Computed values

Cu6Ga (R-3)
functional: DFT-r2SCAN
CIE 1976 lightness: 87
redness (a*): 3
CIELAB b* (+ yellow, − blue): 13
CIE 1976 a,b chroma: 13